DFT results

PBEsol gives diffusion of Ti along the Σ11 (113)[1-10] symmetric tilt GB in fcc Ir (remark: the same calculation in r2SCAN missed its lab check) a segregation energy from the energetically most favorable site in bulk iridium (negative if exothermic) of 0.00 eV.
r²SCAN gives diffusive transport of hydrogen along the Ir(111)/TiN(111) coincidence interface (TiN terminated by Ti) (domain-matched at 16:13 surface unit cells, 13.9° twist, TiN carrying strains of 0.8% and 0.8%) (remark: this method missed its lab check; an idealized interface) a segregation energy from the energetically most favorable site in bulk iridium (negative if exothermic) of -0.81 eV.
r²SCAN predicts that H diffusion along the coherent interface of Ir(111) with Ru(0001) (1:1 interface supercell, azimuthal rotation 0°, misfit strain of 0.5% and 0.5% taken up by Ru) (remark: this method missed its lab check; an idealized interface; the defect probably lies lower away from the interface) has a segregation energy from the energetically most favorable site in bulk iridium (negative if exothermic) of -0.37 eV.